Simulation summary

formula & space group & system & method & ΔE relative to the Pm ordered structure (60% unlike pairs) [meV/atom] \\
\hline
monoclinic In$_2$Ga$_3$Al$_3$N$_8$ & Pm, No. 6 & Pm-ordered, unlike-pair fraction 43% & PBEsol & 2.795 \\